Computed values

crystal	space group	method	energy of mixing from Hf2ZrSSe5 and ZrTi2SSe5 in the Cm structure [meV/atom]
HfZrTiSSe<sub>5</sub>	P1	BEEF-vdW	5.698